Relaxed structures from a DFT study of interstitial Li at the Lomer edge dislocation in Ge (Fd-3m)

They can include metastable forms and reference structures, such as a clean host or a free molecule. Learned potentials proposed many of the starting structures, and made any amorphous part.

The defect in the dipole's cell (Ge560Li, charge +3), relaxed in r2SCAN:
561
Lattice="19.962 -20.1924 -2.0262 19.9653 20.1924 1.9898 0 0 16.0607" pbc="T T T"
Ge 20.058 -18.03 -0.02
Ge 22.161 -16.586 -0.025
Ge 18.186 -16.535 -0.022
Ge 20.501 -12.264 -0.023
Ge 24.507 -12.267 -0.027
Ge 16.602 -12.199 -0.019
Ge 12.665 -12.072 -0.016
Ge 10.647 -10.756 -0.011
Ge 14.674 -10.756 -0.018
Ge 18.574 -10.784 -0.021
Ge 22.508 -10.813 -0.027
Ge 26.573 -10.843 -0.028
Ge 8.638 -6.774 -0.007
Ge 12.639 -6.772 -0.015
Ge 16.522 -6.605 -0.019
Ge 20.398 -6.484 -0.026
Ge 24.428 -6.446 -0.029
Ge 28.558 -6.307 -0.029
Ge 32.664 -6.309 -0.031
Ge 10.639 -5.48 -0.009
Ge 6.77 -5.27 -0.007
Ge 14.511 -5.266 -0.013
Ge 18.361 -5.049 -0.022
Ge 22.34 -5.024 -0.026
Ge 26.402 -4.953 -0.037
Ge 34.818 -4.957 -0.041
Ge 30.611 -4.778 -0.049
Ge 9.39 -1.317 -0.011
Ge 11.883 -1.318 -0.008
Ge 5.636 -0.824 -0.004
Ge 15.639 -0.823 -0.017
Ge 1.61 -0.744 -0.003
Ge 19.675 -0.742 -0.022
Ge 23.719 -0.685 -0.028
Ge 37.505 -0.687 -0.04
Ge 27.814 -0.54 -0.037
Ge 33.416 -0.54 -0.043
Ge 19.691 -19.435 1.987
Ge 22.343 -15.153 1.984
Ge 18.368 -15.122 1.987
Ge 20.406 -13.69 1.984
Ge 24.431 -13.733 1.981
Ge 16.532 -13.568 1.989
Ge 10.641 -9.421 1.996
Ge 14.67 -9.417 1.989
Ge 18.572 -9.391 1.987
Ge 22.507 -9.362 1.981
Ge 26.573 -9.339 1.98
Ge 30.608 -9.334 1.978
Ge 8.624 -8.104 2.001
Ge 12.662 -8.102 1.994
Ge 16.6 -7.974 1.99
Ge 20.499 -7.909 1.984
Ge 24.507 -7.912 1.98
Ge 28.585 -7.824 1.979
Ge 10.637 -4.179 1.998
Ge 6.862 -3.909 2.001
Ge 14.412 -3.907 1.993
Ge 18.163 -3.635 1.984
Ge 22.148 -3.594 1.981
Ge 26.237 -3.508 1.979
Ge 34.987 -3.512 1.976
Ge 30.615 -3.276 1.978
Ge 8.863 -2.605 1.997
Ge 12.411 -2.605 2.001
Ge 5.188 -2.22 2.003
Ge 16.091 -2.216 1.992
Ge 20.046 -2.146 1.988
Ge 24.059 -2.097 1.984
Ge 37.162 -2.099 1.971
Ge 28.191 -1.969 1.98
Ge 33.036 -1.97 1.975
Li 30.615 -0.352 1.973
Ge 8.274 1.969 2
Ge 13.004 1.968 1.995
Ge 4.111 2.113 2.004
Ge 17.172 2.11 1.991
Ge 21.195 2.159 1.987
Ge 25.147 2.236 1.984
Ge 36.08 2.238 1.972
Ge 28.833 2.635 1.976
Ge 32.396 2.634 1.978
Ge 10.638 3.242 1.997
Ge 6.305 3.498 1.999
Ge 14.975 3.493 1.996
Ge 19.09 3.601 1.994
Ge 23.074 3.652 1.991
Ge 26.823 3.926 1.981
Ge 34.407 3.927 1.974
Ge 30.615 4.198 1.978
Ge 8.621 7.83 1.998
Ge 12.667 7.828 1.996
Ge 16.744 7.92 1.995
Ge 20.752 7.921 1.992
Ge 24.653 7.988 1.986
Ge 28.591 8.118 1.98
Ge 10.644 9.338 1.996
Ge 14.677 9.346 1.995
Ge 18.743 9.372 1.994
Ge 22.679 9.402 1.989
Ge 26.583 9.432 1.986
Ge 24.725 13.582 1.986
Ge 16.83 13.74 1.993
Ge 20.854 13.702 1.991
Ge 22.89 15.136 1.989
Ge 18.916 15.163 1.99
Ge 20.056 -18.03 3.996
Ge 22.159 -16.586 3.991
Ge 18.182 -16.538 3.994
Ge 20.501 -12.264 3.993
Ge 24.506 -12.267 3.989
Ge 16.601 -12.199 3.997
Ge 12.664 -12.073 4.001
Ge 10.647 -10.757 4.005
Ge 14.674 -10.757 3.998
Ge 18.574 -10.784 3.995
Ge 22.508 -10.813 3.989
Ge 26.573 -10.843 3.988
Ge 8.638 -6.774 4.008
Ge 12.639 -6.772 4.001
Ge 16.522 -6.605 3.996
Ge 20.398 -6.484 3.99
Ge 24.428 -6.446 3.988
Ge 28.558 -6.307 3.988
Ge 32.664 -6.309 3.986
Ge 10.639 -5.48 4.006
Ge 6.77 -5.27 4.008
Ge 14.511 -5.266 4.002
Ge 18.361 -5.049 3.994
Ge 22.339 -5.024 3.991
Ge 26.402 -4.953 3.997
Ge 34.818 -4.957 3.992
Ge 30.611 -4.779 4.005
Ge 9.39 -1.317 4.005
Ge 11.883 -1.318 4.008
Ge 5.636 -0.824 4.011
Ge 15.639 -0.823 3.998
Ge 1.61 -0.744 4.014
Ge 19.675 -0.742 3.994
Ge 23.718 -0.685 3.994
Ge 37.505 -0.687 3.982
Ge 27.813 -0.54 3.997
Ge 33.415 -0.541 3.992
Ge 7.862 0.554 4.008
Ge 13.414 0.553 4.003
Ge 3.763 0.696 4.011
Ge 17.52 0.694 4
Ge 21.564 0.755 3.997
Ge 25.589 0.843 3.991
Ge 35.641 0.844 3.978
Ge 29.348 1.347 3.995
Ge 31.881 1.346 3.996
Ge 10.641 4.777 4.005
Ge 6.439 4.96 4.007
Ge 14.846 4.956 4.003
Ge 18.907 5.034 4.001
Ge 22.887 5.064 3.998
Ge 26.741 5.283 3.989
Ge 34.485 5.285 3.984
Ge 30.614 5.5 3.985
Ge 8.593 6.311 4.006
Ge 12.69 6.309 4.004
Ge 16.817 6.453 4.003
Ge 20.848 6.495 4.001
Ge 24.727 6.619 3.995
Ge 28.612 6.788 3.989
Ge 32.617 6.79 3.983
Ge 14.682 10.849 4.003
Ge 18.747 10.823 4.002
Ge 22.68 10.795 3.996
Ge 26.58 10.771 3.993
Ge 24.651 12.213 3.994
Ge 16.747 12.275 4.002
Ge 20.753 12.276 3.998
Ge 12.669 12.367 4.003
Ge 19.107 16.593 3.999
Ge 23.082 16.551 3.997
Ge 21.207 18.043 3.995
Ge 19.688 -19.437 6.002
Ge 22.342 -15.153 5.999
Ge 18.367 -15.123 6.002
Ge 20.405 -13.691 5.999
Ge 24.43 -13.733 5.996
Ge 16.53 -13.571 6.003
Ge 10.641 -9.421 6.011
Ge 14.669 -9.417 6.004
Ge 18.572 -9.391 6.002
Ge 22.507 -9.362 5.997
Ge 26.573 -9.338 5.995
Ge 30.608 -9.332 5.994
Ge 8.624 -8.104 6.016
Ge 12.662 -8.102 6.01
Ge 16.6 -7.974 6.005
Ge 20.499 -7.91 5.999
Ge 24.506 -7.912 5.997
Ge 28.585 -7.822 5.997
Ge 10.637 -4.179 6.013
Ge 6.862 -3.909 6.016
Ge 14.413 -3.907 6.008
Ge 18.164 -3.634 5.999
Ge 22.152 -3.59 5.997
Ge 26.268 -3.483 5.997
Ge 34.956 -3.487 5.993
Ge 30.614 -3.228 5.999
Ge 8.863 -2.605 6.012
Ge 12.411 -2.605 6.016
Ge 5.187 -2.22 6.019
Ge 16.092 -2.216 6.007
Ge 20.048 -2.147 6.003
Ge 24.07 -2.101 6.002
Ge 37.151 -2.103 5.989
Ge 28.244 -1.962 6
Ge 32.983 -1.963 5.995
Ge 8.274 1.969 6.016
Ge 13.004 1.968 6.01
Ge 4.111 2.113 6.019
Ge 17.172 2.11 6.007
Ge 21.196 2.159 6.004
Ge 25.151 2.23 6.003
Ge 36.076 2.232 5.991
Ge 28.842 2.627 6.016
Ge 32.388 2.626 6.017
Ge 10.638 3.241 6.013
Ge 6.305 3.498 6.015
Ge 14.975 3.493 6.012
Ge 19.091 3.6 6.01
Ge 23.078 3.648 6.007
Ge 26.83 3.918 5.995
Ge 34.4 3.919 5.988
Ge 30.616 4.198 5.992
Ge 8.621 7.83 6.013
Ge 12.667 7.828 6.012
Ge 16.744 7.92 6.011
Ge 20.752 7.921 6.008
Ge 24.653 7.988 6.002
Ge 28.591 8.117 5.997
Ge 10.644 9.338 6.013
Ge 14.677 9.346 6.011
Ge 18.743 9.372 6.01
Ge 22.679 9.402 6.004
Ge 26.584 9.432 6.001
Ge 24.725 13.582 6.001
Ge 16.83 13.74 6.01
Ge 20.854 13.701 6.007
Ge 22.89 15.136 6.004
Ge 18.916 15.163 6.008
Ge 20.056 -18.03 8.01
Ge 22.159 -16.587 8.006
Ge 18.18 -16.541 8.008
Ge 20.501 -12.265 8.007
Ge 24.507 -12.267 8.004
Ge 16.6 -12.202 8.012
Ge 12.665 -12.075 8.015
Ge 10.647 -10.758 8.02
Ge 14.674 -10.757 8.012
Ge 18.573 -10.785 8.01
Ge 22.508 -10.813 8.004
Ge 26.573 -10.842 8.003
Ge 8.638 -6.774 8.023
Ge 12.639 -6.772 8.016
Ge 16.522 -6.605 8.011
Ge 20.399 -6.483 8.005
Ge 24.431 -6.443 8.003
Ge 28.56 -6.3 8.002
Ge 32.662 -6.302 8.001
Ge 10.639 -5.48 8.021
Ge 6.77 -5.269 8.023
Ge 14.511 -5.266 8.017
Ge 18.361 -5.049 8.009
Ge 22.341 -5.023 8.006
Ge 34.817 -4.951 7.999
Ge 26.403 -4.947 8.004
Ge 30.611 -4.769 8.004
Ge 9.39 -1.317 8.02
Ge 11.883 -1.318 8.023
Ge 5.636 -0.824 8.027
Ge 15.64 -0.822 8.013
Ge 1.608 -0.744 8.029
Ge 19.677 -0.742 8.009
Ge 23.723 -0.684 8.007
Ge 37.5 -0.685 7.995
Ge 27.828 -0.544 8.005
Ge 33.401 -0.545 8
Ge 7.862 0.553 8.023
Ge 13.414 0.553 8.018
Ge 3.762 0.696 8.026
Ge 17.521 0.694 8.015
Ge 21.567 0.753 8.012
Ge 25.603 0.832 8.009
Ge 35.627 0.834 7.996
Ge 29.369 1.316 8.007
Ge 31.861 1.316 8.009
Ge 10.641 4.777 8.02
Ge 6.438 4.96 8.023
Ge 14.846 4.956 8.018
Ge 18.907 5.034 8.016
Ge 22.888 5.063 8.013
Ge 26.742 5.278 8.004
Ge 34.483 5.28 7.998
Ge 30.614 5.495 8.004
Ge 8.593 6.311 8.021
Ge 12.69 6.309 8.019
Ge 16.817 6.453 8.019
Ge 20.849 6.494 8.016
Ge 24.729 6.616 8.009
Ge 28.613 6.784 8.004
Ge 32.616 6.786 7.998
Ge 18.747 10.823 8.017
Ge 22.68 10.795 8.012
Ge 26.58 10.771 8.008
Ge 14.681 10.85 8.019
Ge 24.651 12.213 8.009
Ge 16.747 12.275 8.019
Ge 20.753 12.276 8.014
Ge 12.669 12.368 8.022
Ge 19.102 16.597 8.015
Ge 23.08 16.552 8.012
Ge 21.205 18.042 8.011
Ge 19.688 -19.437 10.017
Ge 22.342 -15.153 10.014
Ge 18.367 -15.123 10.015
Ge 20.405 -13.691 10.013
Ge 24.43 -13.734 10.011
Ge 16.53 -13.572 10.02
Ge 10.641 -9.421 10.025
Ge 14.67 -9.417 10.019
Ge 18.572 -9.391 10.016
Ge 22.508 -9.361 10.011
Ge 26.574 -9.337 10.01
Ge 30.608 -9.33 10.009
Ge 8.624 -8.104 10.031
Ge 12.662 -8.102 10.024
Ge 16.6 -7.974 10.02
Ge 20.499 -7.909 10.014
Ge 24.508 -7.91 10.01
Ge 28.585 -7.82 10.009
Ge 10.637 -4.179 10.028
Ge 6.862 -3.909 10.031
Ge 14.413 -3.907 10.024
Ge 18.165 -3.634 10.014
Ge 22.153 -3.59 10.011
Ge 26.27 -3.484 10.01
Ge 34.955 -3.488 10.006
Ge 30.614 -3.229 10.009
Ge 8.863 -2.605 10.027
Ge 12.411 -2.605 10.031
Ge 5.187 -2.22 10.034
Ge 16.092 -2.216 10.022
Ge 20.048 -2.147 10.018
Ge 24.072 -2.101 10.014
Ge 37.15 -2.103 10.002
Ge 28.243 -1.962 10.011
Ge 32.983 -1.963 10.005
Ge 8.274 1.969 10.03
Ge 13.004 1.968 10.025
Ge 4.11 2.113 10.034
Ge 17.173 2.11 10.022
Ge 21.197 2.159 10.018
Ge 25.154 2.229 10.014
Ge 36.073 2.232 10.002
Ge 28.839 2.617 10.006
Ge 32.391 2.617 10.008
Ge 10.638 3.241 10.028
Ge 6.305 3.497 10.03
Ge 14.976 3.493 10.027
Ge 19.092 3.6 10.025
Ge 23.081 3.646 10.021
Ge 26.835 3.916 10.012
Ge 34.395 3.918 10.005
Ge 30.615 4.187 10.008
Ge 8.621 7.83 10.029
Ge 12.667 7.828 10.027
Ge 16.744 7.92 10.026
Ge 20.752 7.92 10.022
Ge 24.654 7.986 10.016
Ge 28.591 8.116 10.01
Ge 10.644 9.339 10.028
Ge 14.677 9.346 10.026
Ge 18.743 9.372 10.025
Ge 22.68 9.401 10.019
Ge 26.584 9.431 10.016
Ge 24.724 13.582 10.017
Ge 16.826 13.744 10.025
Ge 20.852 13.703 10.022
Ge 22.889 15.136 10.019
Ge 18.914 15.164 10.022
Ge 20.057 -18.03 12.024
Ge 22.16 -16.586 12.021
Ge 18.182 -16.538 12.022
Ge 20.501 -12.264 12.021
Ge 24.507 -12.267 12.018
Ge 16.602 -12.199 12.026
Ge 12.664 -12.073 12.029
Ge 10.647 -10.757 12.034
Ge 14.674 -10.757 12.027
Ge 18.574 -10.784 12.024
Ge 22.508 -10.813 12.018
Ge 26.573 -10.842 12.017
Ge 8.638 -6.774 12.038
Ge 12.639 -6.772 12.031
Ge 16.522 -6.605 12.026
Ge 20.399 -6.483 12.02
Ge 24.431 -6.443 12.018
Ge 28.56 -6.3 12.017
Ge 32.662 -6.302 12.015
Ge 10.639 -5.48 12.036
Ge 6.77 -5.27 12.038
Ge 14.511 -5.266 12.032
Ge 18.361 -5.049 12.024
Ge 22.341 -5.024 12.02
Ge 34.817 -4.951 12.012
Ge 26.404 -4.947 12.017
Ge 30.611 -4.769 12.013
Ge 9.39 -1.317 12.035
Ge 11.883 -1.318 12.038
Ge 5.636 -0.824 12.042
Ge 15.64 -0.822 12.028
Ge 1.608 -0.744 12.043
Ge 19.677 -0.742 12.024
Ge 23.723 -0.684 12.02
Ge 37.5 -0.685 12.008
Ge 27.828 -0.544 12.016
Ge 33.401 -0.545 12.01
Ge 7.862 0.553 12.038
Ge 13.414 0.553 12.033
Ge 3.762 0.696 12.041
Ge 17.521 0.694 12.03
Ge 21.568 0.753 12.027
Ge 25.603 0.832 12.021
Ge 35.627 0.834 12.008
Ge 29.369 1.317 12.005
Ge 31.861 1.316 12.007
Ge 10.642 4.777 12.035
Ge 6.438 4.96 12.037
Ge 14.846 4.956 12.033
Ge 18.907 5.034 12.031
Ge 22.888 5.062 12.026
Ge 26.743 5.278 12.018
Ge 34.483 5.28 12.012
Ge 30.614 5.495 12.01
Ge 8.593 6.311 12.036
Ge 12.69 6.309 12.034
Ge 16.817 6.453 12.034
Ge 20.849 6.494 12.031
Ge 24.73 6.616 12.025
Ge 28.613 6.785 12.019
Ge 32.617 6.786 12.013
Ge 18.746 10.825 12.032
Ge 22.68 10.795 12.026
Ge 26.58 10.771 12.023
Ge 14.681 10.852 12.033
Ge 24.651 12.213 12.024
Ge 16.746 12.277 12.032
Ge 20.753 12.276 12.028
Ge 12.669 12.371 12.034
Ge 19.101 16.597 12.03
Ge 23.08 16.552 12.028
Ge 21.204 18.042 12.025
Ge 19.691 -19.436 14.032
Ge 22.343 -15.153 14.029
Ge 18.368 -15.122 14.03
Ge 20.406 -13.69 14.028
Ge 24.431 -13.733 14.026
Ge 16.532 -13.568 14.034
Ge 10.641 -9.421 14.041
Ge 14.67 -9.417 14.034
Ge 18.572 -9.391 14.032
Ge 22.507 -9.362 14.026
Ge 26.573 -9.338 14.025
Ge 30.609 -9.332 14.023
Ge 8.624 -8.104 14.046
Ge 12.662 -8.102 14.04
Ge 16.6 -7.974 14.035
Ge 20.499 -7.909 14.029
Ge 24.507 -7.912 14.024
Ge 28.585 -7.822 14.021
Ge 10.637 -4.179 14.043
Ge 6.862 -3.909 14.046
Ge 14.413 -3.907 14.039
Ge 18.164 -3.634 14.029
Ge 22.152 -3.59 14.026
Ge 26.268 -3.482 14.023
Ge 34.956 -3.486 14.019
Ge 30.615 -3.228 14.018
Ge 8.863 -2.605 14.042
Ge 12.411 -2.605 14.046
Ge 5.187 -2.22 14.049
Ge 16.092 -2.216 14.037
Ge 20.048 -2.147 14.033
Ge 24.07 -2.1 14.027
Ge 37.151 -2.103 14.014
Ge 28.244 -1.962 14.022
Ge 32.982 -1.963 14.016
Ge 8.274 1.969 14.046
Ge 13.004 1.968 14.04
Ge 4.111 2.113 14.049
Ge 17.172 2.11 14.037
Ge 21.197 2.159 14.032
Ge 25.151 2.23 14.024
Ge 36.077 2.232 14.012
Ge 28.842 2.628 13.996
Ge 32.388 2.626 13.999
Ge 10.638 3.241 14.043
Ge 6.305 3.498 14.045
Ge 14.976 3.493 14.042
Ge 19.091 3.6 14.04
Ge 23.079 3.648 14.036
Ge 26.83 3.918 14.029
Ge 34.4 3.919 14.022
Ge 30.616 4.198 14.023
Ge 8.621 7.83 14.043
Ge 12.667 7.828 14.041
Ge 16.744 7.92 14.04
Ge 20.752 7.921 14.037
Ge 24.652 7.988 14.03
Ge 28.592 8.117 14.024
Ge 10.644 9.339 14.042
Ge 14.677 9.346 14.04
Ge 18.743 9.372 14.039
Ge 22.679 9.402 14.034
Ge 26.584 9.432 14.031
Ge 24.724 13.582 14.032
Ge 16.827 13.744 14.04
Ge 20.853 13.702 14.037
Ge 22.889 15.136 14.034
Ge 18.915 15.164 14.036
Ge 13.414 0.553 16.048
Ge 17.52 0.694 16.045
Ge 21.565 0.755 16.042
Ge 25.589 0.843 16.039
Ge 35.642 0.845 16.025
Ge 29.349 1.348 16.017
Ge 31.881 1.347 16.019
Ge 14.846 4.956 16.048
Ge 18.907 5.034 16.046
Ge 22.887 5.064 16.041
Ge 26.741 5.284 16.031
Ge 34.484 5.286 16.026
Ge 30.614 5.499 16.03
Ge 12.69 6.309 16.049
Ge 16.817 6.453 16.049
Ge 20.848 6.495 16.046
Ge 24.727 6.62 16.039
Ge 28.613 6.788 16.034
Ge 32.617 6.79 16.027
Ge 18.747 10.823 16.047
Ge 22.68 10.795 16.041
Ge 26.58 10.771 16.038
Ge 14.681 10.85 16.048
Ge 24.651 12.213 16.039
Ge 16.747 12.275 16.046
Ge 20.753 12.276 16.043
Ge 12.67 12.368 16.046
Ge 19.102 16.597 16.044
Ge 23.08 16.552 16.042
Ge 21.205 18.042 16.04
Ge 7.863 0.554 16.054
Ge 3.763 0.696 16.056
Ge 10.642 4.777 16.05
Ge 6.439 4.96 16.053
Ge 8.593 6.312 16.051
